First-principles data

Task: estimate the PBEsol result for a chlorine dopant on a nitrogen site in wurtzite GaN (charge +2).
Answer: on-site force constant of Cl (softest direction) 8.9 eV/Å², on-site force constant of Cl (intermediate direction) 8.9 eV/Å² and on-site force constant of Cl (stiffest direction) 9.0 eV/Å²

Task: estimate the PBEsol result for a chlorine dopant on an oxygen site in alpha-BeO (charge +1).
Answer: on-site force constant of Cl (softest direction) 16.9 eV/Å², on-site force constant of Cl (intermediate direction) 17.5 eV/Å² and on-site force constant of Cl (stiffest direction) 17.5 eV/Å²

Q: What does r2SCAN give for a chlorine dopant on a nitrogen site in wurtzite AlN [#186] (neutral, Cl relaxed off the site)?
A: The on-site force constant of Cl (softest direction) is 7.7 eV/Å², the on-site force constant of Cl (intermediate direction) is 7.7 eV/Å² and the on-site force constant of Cl (stiffest direction) is 25.1 eV/Å².